r2SCAN+rVV10 predicts that Nb₂O₇Sn [Cmmm, No. 65] has a formation energy of -2.5 eV/atom.
r2SCAN predicts that Ba2WPN5 [Pm] has a calculated least direct gap of 2.73 eV.
r2SCAN+rVV10 predicts that As₄S₅ [P2₁/m, No. 11] has a shear modulus of 9 GPa and a Young's modulus of 21 GPa.
r2SCAN+U+rVV10 predicts that AsCoCuO₅ [P1̄, No. 2] has a formation energy of -1.2 eV/atom.
r2SCAN+rVV10 gives Te₆Ti₅ [R3̄, No. 148] (remark: the magnetic order is undecided) a largest atomic moment of 1.10 μB, a magnetisation of 0.17 T and a size of the spin polarisation at Fermi level of 11 %.
r2SCAN predicts that BN₂Ti [P2₁, No. 4] has a volume of 10 Å³/atom.
r2SCAN+U predicts that CrO₄V [P2/c, No. 13] has a largest atomic moment of 2.34 μB, a magnetisation of 0.00 T and a lead of parallel spins over the best other order of -4 meV per magnetic atom. Experimentally, CrO4V (CrO4V type, Cmcm) has an ordered moment of 2.1 μB (for Cr, neutron diffraction).
r2SCAN+rVV10 predicts that Ag₂Bi₄La₂Pd [P4/nmm, No. 129] has a density of 10.04 g/cm³, an energy above competing phases of 17 meV/atom, a cohesive energy of 3.94 eV/atom and a states at Fermi level of 0.45 per eV per atom.
r2SCAN predicts that Nb3Pd4C3 [P3] (remark: the magnetic order is undecided) has a largest atomic moment of 0.38 μB, a magnetisation of 0.07 T, a size of the spin polarisation at Fermi level of 26 % and a lead of parallel spins over the best other order of 0.0 meV per magnetic atom.
r2SCAN+rVV10 predicts that AlGe₄NbRb₁₂S₁₈ [Cm, No. 8] has a volume of 30 Å³/atom.
r2SCAN gives Al₄LuMn₂ [I4/mmm, No. 139] a magnetic moment of 0.0 μB/atom.
the learned potential PET-MAD, at its own relaxed structure and not DFT's gives HfTe₅Y₂ [P1̄, No. 2] a volume in a learned potential, at its own relaxed structure of 34.67 Å³ per atom, a formation energy in a learned potential, at its own relaxed structures of -1.413 eV per atom and an energy above rivals in a learned potential, at its own relaxed structures of 38 meV per atom.
r2SCAN+U predicts that F₇Ni₂Y [P2₁2₁2₁, No. 19] has a formation energy of -3.1 eV/atom.
r2SCAN+U gives In₂NiO₄ [Imma, No. 74] a magnetic moment of 0.0 μB/atom.
r2SCAN+U predicts that MgMnNiO₄ [Cmmm, No. 65] has a volume of 10 Å³/atom.
r2SCAN gives Y2TiN2 [Cm] a magnetic moment of 0.0 μB/atom.
r2SCAN predicts that CoGeY [Pnma, No. 62] has a volume of 18 Å³/atom.
r2SCAN predicts that SnSi6 [C2/m] has a formation energy of 0.0 eV/atom.
r2SCAN+U predicts that LaCoInO5 [Pmmm] (remark: the magnetic order is undecided) has a largest atomic moment of 1.33 μB, a magnetisation of 0.00 T, a size of the spin polarisation at Fermi level of 0.00 % and a lead of parallel spins over the best other order of -1 meV per magnetic atom.
PBEsol+DMFT at 600 K with a fixed double counting, paramagnetic gives Co₂In₇Ni [I4/mmm, No. 139] (double counting: fixed, bands: pbesol, kelvin: 600) a paramagnet's gap by DMFT of 0.0 eV, a mass enhancement by DMFT of 1.58, an electronic heat capacity coefficient γ by DMFT, per formula unit of 25.9 mJ/(mol K²), a paramagnet's largest lasting local moment along one axis by DMFT of 0.49 μB and a largest instantaneous local moment along one axis by DMFT of 1.45 μB.
r2SCAN predicts that IrLi₄O₄ [P2/c, No. 13] has a formation energy of -1.6 eV/atom.
r2SCAN gives AlGdO₃ [R3̄c, No. 167] a formation energy of -3.6 eV/atom. In the lab, AlGdO3 (perovskite, Pnma) shows a formation enthalpy of -1785 kJ/mol (298 K).
r2SCAN+rVV10 predicts that FGe₂S₄ [C222₁, No. 20] has a volume of 22 Å³/atom.
r2SCAN gives CCrMoTa [P4/nmm, No. 129] a density of 10.80 g/cm³, an energy above competing phases of 337 meV/atom, a cohesive energy of 6.19 eV/atom and a states at Fermi level of 0.46 per eV per atom.
r2SCAN+rVV10 predicts that CrTe₄V [Pnma, No. 62] has a formation energy of -0.4 eV/atom.
r2SCAN predicts that PtSe₂Sr [P2₁/c, No. 14] has a calculated band gap of 1.1 eV.
r2SCAN gives the (211) face of GaMn₄Zn₃ [Im3̄m, No. 229] a work function of 4.4 eV.
r2SCAN predicts that CdO₂Zr₂ [I4/mmm, No. 139] has a volume of 16 Å³/atom.
r2SCAN+rVV10 gives Al₂S₆TiZn [Cm, No. 8] (non-spin-polarized) a formation energy of -1.3 eV/atom.
PBEsol+DMFT at 600 K with a fixed double counting, paramagnetic predicts that MnO₂Ru₃Zn₂Zr₆ [R3̄m, No. 166] (double counting: fixed, bands: pbesol, kelvin: 600) has a paramagnet's gap by DMFT of 0.0 eV, a lasting local moment by DMFT of 2.38 μB and an instantaneous local moment by DMFT of 2.96 μB.
r2SCAN predicts that Ca₃OS₄Ti [Cmcm, No. 63] has a volume of 21 Å³/atom.
r2SCAN gives C₄ScTa₄Zr [R3̄m, No. 166] a volume of 13 Å³/atom.